crystal, symmetry, theory, remark, E_form [eV atom⁻¹], experimental value
tetragonal AlCo4Fe2In, #129, MS-PBEl, doubtful: it includes the strain energy of another functional's geometry, -0.24, -
tetragonal C6H8FNTe2, #76, DFT (LDA), doubtful: it includes the strain energy of another functional's geometry, -0.06, -
trigonal MoSe6TiW, #156, rVV10, -, -0.66, -
tetragonal Bi2CoNiZr2, #115, MACE-MPA-0 (machine-learned potential), -, -0.39, -
tetragonal CaFS2Sb, #129, rev-vdW-DF2, -, -1.89, -
tetragonal CCl6Sr6Te, #123, MS-B86bl, -, -1.71, -
orthorhombic BiGa2O8Sb, #71, DFT-PBEsol, -, -1.51, -
tetragonal CdMoTi2, #123, RPA@r²SCAN, -, -0.10, -
triclinic MgNa2S3SeZr, #1, DFT-PBEsol, -, -1.42, -
monoclinic PtS2Se2V, #6, rev-vdW-DF2, -, -0.58, -
monoclinic AsGaInP, #8, DFT-PBEsol, -, -0.24, -
orthorhombic Al3AsGa5Sb7, #25, DFT (LDA), -, -0.16, -
hexagonal HfPSiZr, #187, DFT (LDA), -, -1.04, -
tetragonal PtZn3, #139, PET-OMat-S (machine-learned potential), -, -0.40, -
tetragonal Hf2PSiTe2, #115, MS1, doubtful: it includes the strain energy of another functional's geometry, -0.77, -
orthorhombic HgMg2Se2Te, #36, DFT-HSE06, -, -0.96, -
orthorhombic InPd4Sn, #65, OFR2, -, -0.44, -
Ba2SnTe3, C2/c, AM05, doubtful: it includes the strain energy of another functional's geometry, -1.32, -
monoclinic GaSe2Y3, #12, DFT-PBEsol, doubtful: it relaxed to a cell whose proportions differ from the given one's by over 8%, -1.47, -
tetragonal Co3Ir2, #139, vdW-DF-cx, doubtful: it includes the strain energy of another functional's geometry, 0.06, -
orthorhombic CaMg2Pt, #63, DFT-HSE06, doubtful: it includes the strain energy of another functional's geometry, -0.70, -
Rb3ClBr2, P-3m1, SevenNet-l3i5 (machine-learned potential), -, -1.89, -
triclinic C16H22Br6F2N2Sn, #2, r²SCAN+D3(BJ), -, -0.38, -
monoclinic Bi3Fe2O9Sc, #12, DFT-HSE06, doubtful: it includes the strain energy of another functional's geometry, -1.48, -
tetragonal CsNa2O4V, #121, DFT-PBEsol, -, -2.20, -
Al4NP2Sb, Pm, optPBE-vdW, doubtful: it includes the strain energy of another functional's geometry, -0.48, -
cubic Cl3CsGa, #221, DFT-r2SCAN, -, -1.58, -
Mo3Co2NiSi3, P3m1, DFT (LDA), -, -0.07, -
Ca2BiI, P4/mmm, WC, -, -1.33, -
orthorhombic GaIn2N4Sc, #38, PET-OMat-S (machine-learned potential), -, -0.48, -
hexagonal NbSe, #187, DFT-HSE06, doubtful: it includes the strain energy of another functional's geometry, -0.69, -
MnSe2, P-3m1, rev-vdW-DF2, -, -0.46, MnSe2 (Pa-3): formation enthalpy = -180.5 kJ/mol (298 K)